DFT results

| crystal | symmetry | system | theory | remark | work function Φ [eV] |
|---|---|---|---|---|---|
| BiSrSe2F | - | Si-on-Bi substitution (Si(Bi)) in a sheet, sublattice concentration 1/4 | PBEsol | doubtful | 4.85 |
| Ni2TaTiSi2 (010) surface | Amm2 | thickness t = 3.9 Å | HSE06 | - | 4.53 |
| Ni2LaMgAs2 (10-10) surface | P-3m1 | thickness t = 10.7 Å | LDA | - | 4.66 |
| Cu2Pt (001) surface | I41/amd | thickness t = 11.1 Å | HSE06 | - | 5.27 |
| Mn2ZnC | R-3m | (11-20) surface, 5.6 Å film | HSE06 | doubtful | 3.99 |
| Al3Ru6TaTi2 (10-10) surface | P-3m1 | thickness t = 11.1 Å | PBEsol | - | 4.27 |
| Mo2Nb2CN3 (110) surface | P2/m | thickness t = 12.7 Å | WC | - | 3.19 |
| AlB2-type YB2 (10-11) surface | - | thickness t = 11.4 Å | r2SCAN | - | 3.19 |
| AlHf8 (001) surface | I4/mmm | thickness t = 4.3 Å | MS-PBEl | - | 3.66 |
| RhTa (001) surface | Pmma | thickness t = 9.6 Å | HSE06 | - | 4.64 |
| InAuNi2 (100) surface | I-4m2 | thickness t = 3.8 Å | HSE06 | doubtful | 3.94 |
| Rb2TcCl2Br4 | I4/mmm | (101) surface, 5.8 Å film | r2SCAN | - | 5.32 |
| W4Mo4Cr | Fmmm | (010) surface, 4.7 Å film | SG4 | - | 4.15 |
| InAl2C | P63/mmc | (10-10) surface, 5.4 Å film | HSE06 | - | 4.15 |
| NiIrScMg (110) surface | F-43m | thickness t = 11.0 Å | PBEsol | - | 4.00 |
| Mo4W2TaTi2 (100) surface | C2/m | thickness t = 6.4 Å | PBEsol | - | 4.33 |
| LaRhPdIn2 | P4/nmm | (100) surface, 9.1 Å film | PBEsol | - | 3.83 |
| In4AgAu (101) surface | P4/mmm | thickness t = 7.6 Å | HSE06 | - | 3.89 |
| ZnRhIrSi (110) surface | F-43m | thickness t = 8.4 Å | r²SCAN+D3(BJ)+SOC | - | 5.06 |
| Ti2CrCo | Fm-3m | (110) surface, 6.3 Å film | vdW-DF-C09 | - | 4.12 |
| Ga4NiTi5 (110) surface | P4/mmm | thickness t = 5.9 Å | r²SCAN+rVV10 | - | 4.20 |
| VZr2S4Te2 | Cm | sheet, 2L | r2SCAN | doubtful | 5.70 |
| SrCuGa2Al | I-4m2 | (100) surface, 6.3 Å film | r2SCAN | - | 3.52 |
| SnLaMg (100) surface | P4/nmm | thickness t = 13.8 Å | HSE06 | - | 3.42 |
| Cu4Ru2La3 (010) surface | C2/m | thickness t = 4.2 Å | PBEsol | - | 3.37 |
| CuPt4Nb5 (110) surface | P4/mmm | thickness t = 7.9 Å | PBEsol | - | 4.50 |
| InSn | I41/amd | (110) surface, 3.4 Å film | BEEF-vdW | - | 4.19 |
| Sr2PdIn2Sn4 | I4/mmm | (101) surface, 17.0 Å film | r2SCAN | - | 3.82 |
| AlAg6 (11-20) surface | R-3 | thickness t = 7.6 Å | PBEsol | - | 4.28 |
| W6V5Ti (001) surface | Immm | thickness t = 19.5 Å | r²SCAN+SOC | - | 4.94 |
| Fe6ScGe4 (0001) surface | R-3m | thickness t = 19.6 Å | r2SCAN | not the ground state | 5.15 |
| Ga3Sr2 (001) surface | Cmcm | thickness t = 10.8 Å | HSE06 | - | 3.22 |